DFT results

1. wurtzite-stannite MnCu<sub>2</sub>GeSe<sub>4</sub>: r2SCAN Cu root mean square displacement (1D RMSD) at 298 K 0.135 Å, Mn root mean square displacement (1D RMSD) at 298 K 0.123 Å, Ge root mean square displacement (1D RMSD) at 298 K 0.098 Å, Se root mean square displacement (1D RMSD) at 298 K 0.106 Å
2. SnK<sub>4</sub>Te<sub>2</sub>Se<sub>2</sub> (Pnma): r²SCAN+rVV10 K root mean square displacement (1D RMSD) at 298 K 0.183 Å, Sn root mean square displacement (1D RMSD) at 298 K 0.136 Å, Te root mean square displacement (1D RMSD) at 298 K 0.166 Å, Se root mean square displacement (1D RMSD) at 298 K 0.152 Å
3. Fe<sub>2</sub>Si (diiron silicide) (P-3m1): r2SCAN Fe root mean square displacement (1D RMSD) at 298 K 0.054 Å, Si root mean square displacement (1D RMSD) at 298 K 0.061 Å
4. CaCrO(AsO4) (C2/c): r²SCAN+U Ca root mean square displacement (1D RMSD) at 298 K 0.096 Å, Cr root mean square displacement (1D RMSD) at 298 K 0.062 Å, As root mean square displacement (1D RMSD) at 298 K 0.062 Å, O root mean square displacement (1D RMSD) at 298 K 0.085 Å